Computed values

[PBE0] CaZn(CO3)2 [P-4n2]: net magnetization = 0.0 μB/atom
[DFT-r2SCAN] Sc3Hf3C5 [C2/m] (remark: the magnetic order is undecided): net magnetization = 0.1 μB/atom
[r²SCAN+rVV10] MgSnO2(OH)2 [P2_1/c]: net magnetization = 0.0 μB/atom
[DFT-r2SCAN] Ti2Sn2Nb2N3 [P-3m1]: net magnetization = 0.0 μB/atom
[DFT-r2SCAN] NiRh2Pt2 [I4/mmm]: net magnetization = 0.2 μB/atom
[DFT-r2SCAN] Gd2Al2Si3O12 [I4_1/acd] (remark: the magnetic order is undecided): net magnetization = 0.0 μB/atom
[DFT-r2SCAN] MnAl2B [Pmmm]: net magnetization = 0.0 μB/atom
[DFT-r2SCAN] Li2CaO2 [Pnma]: net magnetization = 0.0 μB/atom